Computed values

Mo8 O23 (P2/c, no. 13)
functional: rev-vdW-DF2
remark: not checked against measurements; its phonons are doubtful
formation free energy at 200 °C including harmonic vibrational contributions, with solid Mo and O<sub>2</sub> gas at 1 bar as reference states: -1.734 eV atom⁻¹
formation free energy at 300 °C including harmonic vibrational contributions, with solid Mo and O<sub>2</sub> gas at 1 bar as reference states: -1.669 eV atom⁻¹
formation free energy at 400 °C including harmonic vibrational contributions, with solid Mo and O<sub>2</sub> gas at 1 bar as reference states: -1.604 eV atom⁻¹

phosphosilicate glass with one P to eight Si (modelled as Si32P4O74), reaction P-O + NH3 → P-NH2 + H-O of one molecule with one P-O bond, at one 1.58 Å bond picked for a low product, with the attacked P bonded to 4 O, and the leaving O to 1 P and 1 Si at an angle of 147° to the bond
functional: r²SCAN on r²SCAN+rVV10 geometries
remark: the same calculation in r2SCAN+rVV10 missed its lab check on reaction energies; the glass is a bond-switching model
product-state energy with the free molecule plus empty glass as the zero of energy (negative = more stable): -0.31 eV

SiI<sub>3</sub>CH<sub>2</sub>CHCH<sub>2</sub>* → SiI<sub>2</sub>CH<sub>2</sub>CHCH<sub>2</sub>* + I* on the Si-terminated NiSi<sub>2</sub>(111) surface
functional: rev-vdW-DF2
remark: not checked against measurements
ΔE<sub>rxn</sub> (species adsorbed separately): -1.18 eV

alpha-gallium(III) nitride, B–vacancy defect pair (B<sub>Ga</sub>–V<sub>N</sub>), charge +3, atom: Ga with 3 N at 1.86 to 1.87 Å, 2.3 Å from the defect
functional: DFT-r2SCAN
QTAIM atomic charge of Ga in the ground state: 1.50 e
shift in the QTAIM atomic charge of Ga from its value in the defect-free crystal: -0.11 e

bare (0001) surface of α-Al<sub>2</sub>O<sub>3</sub>, etch step F2(g) → F (on 1 Al) + F (on 1 O) (F2 breaking its F-F bond), 1.37 nm² cell
functional: r²SCAN+rVV10
remark: not checked against measurements
reaction energy ΔE<sub>r</sub> (product relative to isolated reactants): -3.24 eV

the gas-phase dissociative ionization e⁻ + InMe(iPr) → InMe + iPr⁺ + 2 e⁻
functional: CCSD(T)//ωB97X-D3(BJ)
remark: not checked against measurements
thermochemical threshold at 0 K: 8.12 eV

NiCl<sub>2</sub> + N<sub>2</sub>H<sub>4</sub> → Ni(NH<sub>2</sub>NH)Cl + HCl (gas-phase protonolysis)
functional: PBE0-D3(BJ)//ωB97X-D3(BJ)
remark: the same calculation in ωB97M-V missed its lab check on transition metals' reaction enthalpies; a ground state's spin is unsure
heat of reaction ΔH at 298 K: 48.7 kJ mol⁻¹

a-InGaZnO<sub>4</sub>, reaction Zn-O + H2O → Zn-OH + H-O of one molecule with one Zn-O bond, lowest found in a search over such bonds
functional: r²SCAN on r²SCAN+rVV10 geometries
remark: the same calculation in r2SCAN+rVV10 missed its lab check on reaction energies; a learned potential made the glass; the search is unsure in glasses with a metal; includes a lasting rearrangement of the glass
product-state energy with the free molecule plus empty glass as the zero of energy (negative = more stable): -0.38 eV

wurtzite GaN doped with 25% Y on the cation sites, stress-free, one quasi-random Ga36Y12N48 cell, uniform polarization reversal through the layered hexagonal structure
functional: DFT (LDA)
remark: the same calculation in r2SCAN+rVV10 missed its lab check; real films switch at far lower fields
intrinsic E<sub>c</sub> from the steepest slope of the path (forward): 27.5 MV/cm
theoretical intrinsic coercivity from the steepest slope of the polarization-reversal path, backward: 25.8 MV/cm

gaseous SbMe2(NCO), name: (isocyanato)dimethylantimony
functional: ωB97M-V without VV10//ωB97X-D3(BJ)
net dipole moment: 3.90 D

pseudomorphic V film on Al(111), 1 monolayer
functional: r²SCAN+rVV10
electronic work function (EWF): 4.16 eV
shortest interfacial bond length to substrate Al: 2.69 angstrom
surface-layer spin moment per atom, magnitude, from Hirshfeld analysis: 2.33 μB
E<sub>d</sub> − E<sub>F</sub> of the surface layer: 0.56 eV

Ge4 Y5 (Cmce, no. 64), r2SCAN structure, axes b < c < a
functional: PBEsol + Boltzmann transport with a constant mean free path
remark: the same calculation in r2SCAN missed its lab check; so anisotropic that a polycrystal's value can lie far from the mean
weak-field ordinary Hall coefficient at 295 K with the magnetic field along the a axis: 12.6 ×10⁻¹⁰ m³/C
ordinary Hall coefficient for B ∥ b and ω<sub>cτ</sub> ≪ 1 at 295 K (R<sub>H</sub> < 0 for electrons): 13.5 ×10⁻¹⁰ m³/C
low-field ordinary Hall coefficient R<sub>H</sub> at 295 K for B ∥ c: 9.21 ×10⁻¹⁰ m³/C
295 K ordinary Hall coeff. (low field, avg. over directions, − for electrons, + for holes): 11.8 ×10⁻¹⁰ m³/C

amorphous SiO<sub>2</sub> surface with an OH density of 4.1 nm⁻², reaction O-H* + AlMe3 → O-AlMe2* + CH4 (AlMe3 = trimethylaluminium) at a full inhibitor layer of acetic acid (bound by AcOH + OH* → C2H3O2* + H2O; 3.4 per nm²), less one molecule per cell,, 1.45 nm² cell
functional: r²SCAN+rVV10
remark: one patch of a glass that a learned potential made; the slab has a lower form
reacting H-C distance at the transition state: 1.58 angstrom
reacting Al-O distance at the transition state: 1.92 angstrom
reacting O-H distance at the transition state: 1.12 angstrom
reacting Al-C distance at the transition state: 2.09 angstrom

Zn at the Σ5 (001) twist grain boundary in fcc Cu, one solute atom per 0.64 nm²
functional: RPBE
remark: only its sign in r2SCAN was checked against measurements
solute-induced change in the work of separation per solute atom in the Rice-Wang model, lowest-energy site on either fracture surface (negative = embrittling): -0.11 eV

an isolated pair of neutral Se and La atoms, lowest electronic state found, head-on collision, by centre-of-mass energy
functional: scalar-relativistic CCSD(T)
remark: not checked against measurements; less sure, as one determinant describes the pair poorly
classical turning point at 30 eV: 1.514 angstrom
classical turning point at 1000 eV: 0.684 angstrom

HfO<sub>2</sub>:Ti (Pca2₁, Ti on 12.5% of cation sites), (111) film at 0% biaxial strain, one quasi-random Hf28Ti4O64 cell
functional: r²SCAN+rVV10
remark: not checked against measurements
calculated bandgap energy (counting any defect levels): 3.3 eV

rhodium aluminide (RhAl) (Pm-3m, no. 221), one H atom captured by the Al monovacancy, H next to 2 Rh and 1 Al
functional: DFT-r2SCAN
remark: rough, from a coarse k-mesh
Ω<sub>rel</sub>: -4.3 Å³

otherwise H-terminated Si(110), reaction Si2H6(g) → SiH3* + SiH3* (dissociative adsorption) at two bonded surface atoms (bare Si and bare Si), 1.25 nm² cell
functional: transition-state theory on HSE06-D3(BJ)//r²SCAN+rVV10
remark: r2SCAN+rVV10 missed its lab check on barriers
log₁₀ of the rate of crossing the barrier from the gas, per free site, in s⁻¹, at p = 1 Torr and T = 400 °C: 3.2
log₁₀ of the rate of crossing the barrier from the gas, per free site, in s⁻¹, at p = 1 Torr and T = 600 °C: 3.0
log₁₀ of the rate of crossing the barrier from the gas, per free site, in s⁻¹, at p = 1 Torr and T = 800 °C: 2.8
log₁₀ of the rate of crossing the barrier from the gas, per free site, in s⁻¹, at p = 1 Torr and T = 1000 °C: 2.7
base-10 logarithm of the rate constant (s⁻¹) at 400 °C, with the adsorbed state as the initial state: 9.8
base-10 logarithm of the rate constant (s⁻¹) at 600 °C, with the adsorbed state as the initial state: 10.4

SiH<sub>2</sub>I* → SiHI* + H* on the Si-terminated Mo<sub>5</sub>Si<sub>3</sub>(110) surface
functional: RPBE//rev-vdW-DF2
barrier height from the adsorbed reactant to the transition state: 0.74 eV

Mn solute at the (10-12)[1-210] symmetrical tilt grain boundary in hcp Ru, one solute atom per 0.69 nm²
functional: DFT-r2SCAN
remark: only its sign was checked against measurements
Δ(2γ_int) per solute atom in the Rice-Wang model, solute in the as-cleaved position (negative = embrittling): -0.21 eV
ΔW<sub>sep</sub> (solute at its as-cleaved surface site): -0.05 J m⁻²

a-ZrSiO<sub>4</sub>, reaction Si-O + H2O → Si-OH + H-O of one molecule with one Si-O bond, at one 1.64 Å bond picked as typical, with the attacked Si bonded to 4 O, and the leaving O to 1 Si and 2 Zr at angles of 113° and 132° to the bond
functional: r²SCAN on r²SCAN+rVV10 geometries
remark: the same calculation in r2SCAN+rVV10 missed its lab check on reaction energies; a learned potential made the glass; other bonds change too; the search is unsure in glasses with a metal
product-state energy with the free molecule plus empty glass as the zero of energy (negative = more stable): 0.38 eV

gas-phase reaction InMe3 + H2O → InMe2(OH) + CH4
functional: PBE0-D3(BJ)
magnitude of the imaginary frequency at the transition state: 1312 cm^-1
d(O-H) of the breaking bond in the transition state: 1.224 angstrom
d(In-C) of the breaking bond in the transition state: 2.442 angstrom
C-H distance of the forming bond at the TS: 1.429 angstrom
In-O distance of the forming bond at the TS: 2.216 angstrom

the reaction OH* → H* + O* on Si-terminated C54-TiSi2(111)
functional: RPBE//rev-vdW-DF2
barrier height from the adsorbed reactant to the transition state: 0.72 eV

dissociation of Ta(N(CH<sub>3</sub>)<sub>2</sub>)(NH)* into Ta(NH)* and N(CH<sub>3</sub>)<sub>2</sub>* on N-terminated ε-TaN(10-11)
functional: rev-vdW-DF2
remark: this method missed its lab check
barrier height from the adsorbed reactant to the transition state: 0.82 eV

gaseous SiPh(OMe)3, name: trimethoxy(phenyl)silane
functional: binary-encounter-Bethe (BEB) theory on Hartree-Fock orbitals with an ωB97M-V threshold
remark: not checked against measurements
total ionization cross section at an incident electron energy of 70 eV: 26.8 Å²
total ionization cross section at an incident electron energy of 100 eV: 26.6 Å²
total ionization cross section at an incident electron energy of 200 eV: 21.6 Å²
total ionization cross section at an incident electron energy of 500 eV: 12.9 Å²
total ionization cross section at an incident electron energy of 1000 eV: 7.89 Å²

rock-salt magnesia
functional: DFT-HSE06
radial distance R of the 6 nearest O atoms from Mg: 2.10 angstrom
Mg–O stretching force constant for the 6 nearest O neighbors: 1.3 eV/Å²

perovskite SrTiO3 with 1 Ba for Sr in 4 formula units, (111) film at +2% biaxial strain, space group Pm
functional: r²SCAN+rVV10
remark: not checked against measurements; for one orientation of the dopants
Sr-site ECoN: 11.6
maximum Sr displacement from the ideal position: 0.15 angstrom
mean Ti–X distance (X = bonded atom): 1.951 angstrom
d<sub>min</sub> of Ti bonds: 1.858 angstrom
Ti-site ECoN: 5.4
maximum Ti displacement from the ideal position: 0.18 angstrom

aqueous cleavage of the B-O bond of [B(OH)F2-OSiH3]⁻ (a cluster model of borosilicate glass) by water, 3 further explicit waters, in pure water, dissociative path
functional: DLPNO-CCSD(T)/CBS//B3LYP-D4 plus ωB97M-V/SMD solvation
remark: this method missed its lab check; the change with temperature is unreliable; rough, as its top isn't a saddle
log10 of the per-bond transition state theory rate in s⁻¹ at 80 °C in pure H2O: -4.6
log10 of the per-bond transition state theory rate in s⁻¹ at 160 °C in pure H2O: -2.8

gas-phase dissociation LaCl3(SMe2) → LaCl3 + Me2S
functional: PBE0-D3(BJ)//ωB97X-D3(BJ)
remark: not checked against measurements
bond dissociation energy D_0: 1.11 eV

Hf-substituted α-PbO<sub>2</sub>-type TiO<sub>2</sub> (2 Hf_Ti per 8 f.u.), one quasi-random cell, stress-free, space group Pc
functional: HSE06 on r²SCAN+rVV10 geometries
remark: not checked against measurements; the α-PbO2-type cell's phonons weren't tested
calculated bandgap energy: 4.5 eV

the first intermediate in the aqueous cleavage of the Ta-O bond of TaO(OH)2-OTaO(OH)2 (a cluster model of Ta2O5) by HF, 3 further explicit waters, etchant at 1 mol/L, a path on which the metal first binds the new group; at this point: with the bond whole and a new group other than water on the metal
functional: ωB97M-V/SMD//B3LYP-D4
Wiberg bond index of the Ta–O bond to the leaving group: 0.90
intrinsic atomic orbital (IAO) charge on the Ta center: 2.03 e
IAO partial charge of the leaving oxygen atom: -0.81 e
Wiberg bond order of the new Ta–F bond: 0.62

HfO<sub>2</sub> in the centrosymmetric orthorhombic Pbcn structure with aluminum and scandium substituting for 6.25% and 6.25% of the cations, respectively, and charge-balancing vacancies at 3.12% of the oxygen positions, stress-free, one quasi-random Hf28Al2Sc2O62 cell
functional: HSE06 on r²SCAN+rVV10 geometries
remark: not checked against measurements
HOMO energy relative to the polar Pca2_1 phase, anion-aligned: -0.41 eV
conduction band minimum relative to that of the polar Pca21 phase (aligned at the anions): -0.40 eV